Simulation summary

Crystal & Space group & System & Theory & Remark & Reduction of the lattice thermal conductivity at 300 K [%] & Added thermal resistivity at 300 K [m K/kW] \\
\hline
diamond cubic Si & Fd-3m & Br at a substitutional site (Br_Si), charge state +1, free-carrier scattering neglected, defect concentration 1 × 10²⁰ cm⁻³ & PBEsol (partly with r²SCAN force constants) + T-matrix and Boltzmann transport & the same calculation in r2SCAN missed its lab check on dopants that give free carriers; rough, as its electronic state depends on the k-points & 60 & 11 \\
c-BP & - & F atom occupying a P lattice site (F_P), 1×10²⁰ defects per cm³ in the +1 charge state, 1 unpaired spin each, F displaced from the lattice site, without phonon-carrier scattering & PBEsol (partly with r²SCAN force constants) + T-matrix and Boltzmann transport & the same calculation in r2SCAN missed its lab check on dopants that give free carriers; leaves out scattering by the defect's spin or reorientation; from a small supercell, whose images affect the defect strongly & 74 & 5.8 \\
zinc-blende GeSi & F-43m & W on Si's site, ordered model, neutral, 2 unpaired electrons, 1e20 defects/cm³ & r²SCAN + T-matrix and Boltzmann transport & this method missed its lab check; leaves out scattering by the defect's spin or reorientation; the real, disordered material conducts heat much less well & 72 & 20 \\
3C-SiC & - & Pb atom occupying a Si lattice site (Pb_Si), N_defect = 1E+20 cm-3, zero defect charge & r²SCAN + T-matrix and Boltzmann transport & this method missed its lab check & 65 & 3.8 \\